{"formula": "HfRh2Ir", "sg": "P4/mmm", "xc": "r²SCAN", "ρλ along the worst axis [×10⁻¹⁶ Ω m²]": 8.21}
{"formula": "LiPaGeS4", "sg": "Imma", "xc": "r²SCAN", "Pa 6d orbital occupancy per atom": 2.7, "Pa 5f orbital occupancy per atom": 1.6, "Pa 5f-band center vs. VBM (occupied states) [eV]": -1.87, "Ge 4s orbital occupancy per atom": 1.9, "Ge 4s-band center vs. VBM (occupied states) [eV]": -5.84, "Ge 4p orbital occupancy per atom": 1.7}
{"formula": "vulcanite CuTe", "xc": "r²SCAN+rVV10", "Fermi-level density of states [per eV per atom]": 0.35}
{"formula": "monoclinic ZrSe₂S", "sg": "P2₁/m", "xc": "r²SCAN+rVV10", "average net Bader charge per Zr atom [e]": 2.01, "average net Bader charge per Se atom [e]": -0.67, "average net Bader charge per S atom [e]": -0.66}
{"formula": "Heusler MnCo₂Sb", "xc": "r²SCAN", "remark": "metallic, and in good metals electrons carry most of the heat", "Pugh's ratio B/G": 2.03, "longitudinal wave speed cL [km s⁻¹]": 5.73, "S-wave velocity VS [km s⁻¹]": 3.12, "Debye velocity [km s⁻¹]": 3.48, "TD [K]": 437, "minimal lattice thermal conductivity (k_min) [W m⁻¹ K⁻¹]": 1.2}
{"formula": "tetragonal MoCu₂Te₄", "sg": "I4̄2m", "xc": "r²SCAN+rVV10", "calculated band-gap energy [eV]": 0.49}
{"formula": "orthorhombic MoW₃Nb₄", "sg": "Pmmm", "xc": "r²SCAN", "distance between the nearest niobium and molybdenum atoms [Å]": 2.78, "distance between the nearest niobium and tungsten atoms [Å]": 2.79}
{"formula": "tetragonal Au₄Ag₃Mn", "sg": "I4/mmm", "xc": "r²SCAN", "total DOS at the Fermi energy calculated with SOC [per eV per atom]": 0.29}